Simulation summary

tetragonal ZrCu2Al5 (I4/mmm, tetragonal) by r²SCAN → G 79 GPa, elastic modulus 194 GPa
tetragonal MgTiPt2 (P4/mmm, tetragonal) by r²SCAN → G 85 GPa, elastic modulus 216 GPa
orthorhombic Sr4Pd3Ge (Amm2, orthorhombic) by r²SCAN → G 18 GPa, elastic modulus 46 GPa
hexagonal V3SiC2 (P6_3/mmc, hexagonal) by r²SCAN → G 134 GPa, elastic modulus 338 GPa
monoclinic Ni3Cu4Zn (C2/m, monoclinic) by r²SCAN → G 67 GPa, elastic modulus 180 GPa
Cs2ZrO3 (Cmcm) by r²SCAN → G 20 GPa, elastic modulus 52 GPa
rhombohedral ZnInPS (R3m, rhombohedral) by r²SCAN → G 32 GPa, elastic modulus 84 GPa
hexagonal Zr2Al3C4 (P6_3/mmc, hexagonal) by GGA-PBEsol → G 156 GPa, elastic modulus 372 GPa; vs expt.: Zr2Al3C4 (P63mc): shear modulus = 152 GPa (ceramic), Young's modulus = 362 GPa (ceramic)